DFT results

amorphous In-Ga-Zn oxide (In:Ga:Zn = 4:1:1), O atom (neighbours Ga at 1.83 Å (which has 5 O), In at 2.09 Å (6 O), In at 2.18 Å (5 O)), defect-free, quenched sample 3 by LAK ΔSCF on r2SCAN geometries (remark: not checked against measurements; a learned potential made the glass) → core-level O 1s binding-energy shift (relative to its element's mean in the defect-free film) -0.27 eV
pristine W(110), C atom (in CH3In; bonded to 3 H and In) of reacted InMe3 (split into CH3In (on W) and 2 × CH3 (on W)), at a coverage of 0.88/nm² by RPBE ΔSCF on r2SCAN+rVV10 geometries (remark: not checked against measurements; other products may be lower; a charge-transfer final state, so the main line may lie higher) → core-level C 1s binding-energy shift (relative to C bonded to 3 H and In in gaseous InMe3, after adding the adsorbate-free surface's work function) -0.96 eV